Computed values

| formula | space group | system | functional | remark | result |
|---|---|---|---|---|---|
| trigonal BaGa2In2Mg | P-3m1, trigonal | - | HSE12s | doubtful: it includes the strain energy of another functional's geometry | excess enthalpy over a mechanical mixture of P6/mmm BaMgGa4 and P6/mmm BaMgIn4 20.97 meV per atom |
| triclinic Ge8SiSn7 | P1, triclinic | As dopant on a Ge site (AsGe) (site 2 of 8), sublattice concentration 1/16 | HSE06 | doubtful: the cell isn't fully relaxed | calculated energy gap between occupied and unoccupied states 0.000 eV |